{"compound": "TaW3Mo4", "space_group": "Pmmm", "system": "on the lattice of TaNb3Mo4", "method": "r²SCAN", "lowest zone-centre optic mode frequency (negative when imaginary) [1/cm]": 93.67}
{"compound": "Si7 Sn3", "space_group": "I-4m2, #119", "system": "-3% uniaxial strain along [110]", "method": "HSE", "remark": "doubtful: the average over energy may be far from the value at the Fermi level itself, and can even change the other way", "electronic DOS in a window of about ±0.2 eV centered on the Fermi energy [states/eV per atom]": 0.066}
{"compound": "Au1 Ba2 Ca1", "space_group": "Amm2, #38", "method": "r²SCAN", "electronic DOS in a window of about ±0.2 eV centered on the Fermi energy [states/eV per atom]": 1.012, "average band velocity magnitude at EF [10⁵ m/s]": 2.664, "Drude ħω_p (rms average over x, y and z) [eV]": 2.445, "ρ0λ averaged over transport directions [10⁻¹⁶ Ω m²]": 26.58}
{"compound": "Cl1 Te1 Y1", "space_group": "P4/nmm, #129", "method": "MS2", "effective mass of electrons [m₀]": 0.38}